First-principles data

Task: estimate the r2SCAN+rVV10 result for SnGeSi₂O₈ (C2) (under uniaxial strain of +1.6% in the [100] direction, other dimensions fixed).
Answer: electron effective mass 0.55 electron masses

Task: estimate the rev-vdW-DF2 result for InYAl₂N₄ (P4̄2m).
Answer: electron effective mass 0.21 electron masses

Q: What does PBEsol give for Cu₂InGaO₄ (P3̄m1) (remark: doubtful: the gap is so narrow that the bands may be inverted)?
A: The electron effective mass is 0.45 electron masses.

Task: estimate the PBE result for Ga₂PAs (Cm).
Answer: electron effective mass 0.05 electron masses

Q: What does PBEsol give for VCoSi (F4̄3m) ((001)-plane biaxial strain: -2%)?
A: The electron effective mass is 0.24 electron masses.

Task: estimate the r2SCAN result for KLaZr₂O₆ (I4̄2m).
Answer: electron effective mass 3.86 electron masses

Task: estimate the r2SCAN result for a 2D slab of Zr₂SSe₃ (remark: doubtful).
Answer: electron effective mass 0.45 electron masses

Task: estimate the PBEsol result for CdZn₃S₂Te₂ (Cmm2) (under uniaxial strain of +1.5% in the [001] direction, other dimensions fixed).
Answer: electron effective mass 0.10 electron masses

Task: estimate the PBE result for Ga₃Al₃PAs₅ (P3m1).
Answer: electron effective mass 0.08 electron masses

Q: What does r2SCAN+rVV10 give for GeSb₂S₂Te₂ (R3m) ((0001)-plane biaxial strain: +3%)?
A: The electron effective mass is 0.32 electron masses.

Q: What does r2SCAN give for ScN (F4̄3m) (using the GaN cell parameters)?
A: The electron effective mass is 0.82 electron masses.

Q: What does PBE give for Pb₄SSeTe₂ (C2)?
A: The electron effective mass is 0.18 electron masses.

Task: estimate the PBE+D3 result for LiBaBi (P6̄m2).
Answer: electron effective mass 0.07 electron masses

Q: What does rev-vdW-DF2 give for Pb₂SSe (P4/nmm)?
A: The electron effective mass is 0.13 electron masses.

Q: What does PBE give for CsAu₃O₂ (P3̄m1) ((101̄0)-plane biaxial strain: -1.5%) (remark: doubtful)?
A: The electron effective mass is 1.78 electron masses.

Task: estimate the PBE result for Ge₄N₄SO (Cm).
Answer: electron effective mass 0.28 electron masses